Computed values

Formula; Method; Remark; Minimum Al(ads)-Al(surf) bond distance [Å]; d(Al_ads–Zr_surf), shortest [Å]; d(C_ads–Al_surf), shortest [Å]; d(F_ads–Al_surf), shortest [Å]; r_max(Al–C), adsorbate-internal bonds [Å]; d_C–C of the adsorbed species [Å]
Al(C2H5)2F adsorbed on Al-terminated D023-ZrAl3(110); rev-vdW-DF2; some starts fell apart, so it may be short-lived; 2.62; 2.94; 2.16; 1.88; 2.31; 1.53